Calculated properties

We ran r2SCAN on Ba$_{2}$CuIrO$_{6}$ (I4/m) (remark: doubtful) and found that its net magnetic moment μ is 0.28 μ_B/atom.
When TiTa2Te4 (C2/m) is calculated with PBEsol, the net magnetic moment μ is 0.13 μ_B/atom.
When a (100)-oriented film of NbNi$_{8}$ (≈11-Å-thick layer, film plane {110} in the underlying cubic frame) is calculated with HSEsol, the net magnetic moment μ is 0.48 μ_B/atom.
We ran HISS on a (001)-oriented film of CaMgS$_{2}$ (thickness ≈ 8 Å, indices referred to the ordered cell, Mn substituted for the outermost Mg) and found that its net magnetic moment μ is 0.83 μ_B/atom.